β-Si3N4 (P6_3/m), Ge–H complex (Ge(Si)–H(i)), charge state -1 by r2SCAN (remark: such values missed their lab check) => initial-state N 1s BE shift vs. the perfect crystal (avg. of 2 atoms, 3.3 Å from defect center) -0.43 eV, initial-state shift in Si 2p core-electron binding energy (ΔCEBE) from its perfect-crystal value, for a single atom 3.3 Å from the defect center -0.67 eV